Compound, Symmetry, Functional, Remark, "Energy of mixing ΔE_mix (reference states: LiNbO₃ and LiTaO₃, both in space group C2/m) [meV per atom]"
NbTaLi₂O₆, C2, DFT-PBEsol, doubtful: the cell and its end members may not have kept one structure, 0.688